First-principles data

1. rhombohedral ordered In0.4Ga0.6P0.2As0.8 (space group R3m), (11-20) surface, film thickness 4.1 Å: HSE06+D3(BJ) VBM depth below vacuum 5.68 eV
2. MgSiO3 (magnesium metasilicate), film, in (001) orientation,, approximately 7 Å thick: vdW-DF-C09 VBM depth below vacuum 6.75 eV
3. monoclinic BiInSb4Te9 (space group Cm), 2D sheet, 2 layers thick: PBEsol+D3(BJ) (remark: doubtful) VBM depth below vacuum 4.77 eV
4. WMoSe4 (space group Pmmn), sheet, 1 layer: HSE06@PBE VBM depth below vacuum 5.33 eV